compound & symmetry & functional & density of electronic states g(E) within roughly 0.4 eV on either side of the Fermi level [states/eV per atom] \\
\hline
NiS & Fm-3m & LDA (VWN) & 0.691 \\
ZrNb$_3$S$_8$ & P$\bar{3}$m1, #164 & r2SCAN+D3(BJ) & 0.499 \\
La$_2$Rh$_2$Au & P2/m, #10 & r²SCAN & 0.613 \\
Pd$_3$Al & P4/mbm, #127 & HSE06 & 0.327 \\